Computed values

crystal & symmetry & case & functional & remark & energy of formation [eV per atom] & observed \\
\hline
tetragonal GeTa4C4Sn & I-4, tetragonal & - & HSE & doubtful: it includes the strain energy of another functional's geometry & 0.40 & - \\
Si3GeC4 & Cm & Cm order with 38% unlike pairs & r2SCAN+SOC & doubtful: it includes the strain energy of another functional's geometry & -0.18 & - \\
rhombohedral Sn3Si4Ge7 & R3m, rhombohedral & R3m order with 14% unlike pairs & LAK & - & 0.11 & - \\
tetragonal MgB2GeN4 & I-42m, tetragonal & - & GGA-PBEsol & - & -0.58 & - \\
monoclinic Zn2MgTe3 & Cm, monoclinic & - & HSE & - & -0.74 & - \\
hexagonal Cu2Nb & P6/mmm, hexagonal & - & BLYP & - & 0.01 & - \\
Ga7AlN4P4 & P3m1 & - & PET-OMat-S (machine-learned potential) & - & -0.25 & - \\
SiO2 & P6222 & - & HSE & doubtful: it includes the strain energy of another functional's geometry & -2.92 & SiO2 (phase not stated): formation enthalpy = -217.7 kcal/mol (298 K, crystalline) \\
In8N3As4Sb & P3m1 & - & r²SCAN & - & -0.01 & - \\
monoclinic C2H3HgClN & P21/m, monoclinic & - & HSE06+D3(BJ) & doubtful: it includes the strain energy of another functional's geometry & 0.06 & - \\
cubic Ba3GeO5 & P-43m, cubic & - & DFT-LDA & doubtful: it includes the strain energy of another functional's geometry & -2.70 & - \\
orthorhombic Sc5PTe4 & Immm, orthorhombic & - & PET-MAD-S 1.6 (machine-learned potential) & - & -1.40 & - \\